At the RPBE level, the Σ51 [1-10] symmetrical tilt boundary on the (117) plane in f.c.c. gold (remark: the same calculation in r2SCAN missed its lab check) shows a grain boundary energy of 0.287 J/m².
According to RPBE//rev-vdW-DF2, the reaction Ti(CH3NCH2)(N(CH3)2)Cl2* → Ti(N(CH3)2)Cl2* + CH3NCH2* on N/Ti-terminated TiN(100) (remark: this method puts whole depositions too far uphill) has a reaction energy (each species adsorbed separately) of 0.88 eV.
At the PBEsol level, Sr2TiO4 in the Ruddlesden-Popper structure with 2 substitutional Sn on the Ti sublattice per 4-formula-unit cell (lowest arrangement found, stress-free, space group P21/c, the ideal Ruddlesden-Popper cell's axes a ≤ b) (remark: the same calculation in r2SCAN+rVV10 missed its lab check) shows a soft-mode frequency along a of 137 cm-1, a soft-mode frequency along b of 137 cm-1, a soft-mode frequency along c of 190 cm-1, a soft-mode share of the ionic permittivity along a of 0.17, a soft-mode share of the ionic permittivity along b of 0.17 and a soft-mode share of the ionic permittivity along c of 0.26.
According to r2SCAN+rVV10 with PBEsol's Born charges and ε∞, rutile-structured TiO2 with 2 yttrium substituted for titanium and 1 missing oxygen atom per 8 formula units (lowest in energy of the configurations sampled, (110) film fully strained on IrO2, Cm structure, undistorted rutile axes a ≤ b, monodomain at 0 K with strain held fixed) (remark: this method missed its lab check; the rutile cell is partly reconstructed; functionals disagree on how polar it is; for one orientation of the dopants; the cell is polar, so this may be a frozen ferroelectric's response; undoped rutile TiO2 comes out much too soft) has a permittivity between fields of ±1 MV/cm (normal to the film) of 15.9, a polarization induced by 1 MV/cm (normal to the film, in the stiffer sense) of 1.31 μC/cm² and an energy density stored at 1 MV/cm (normal to the film, in the stiffer sense) of 0.66 J/cm³.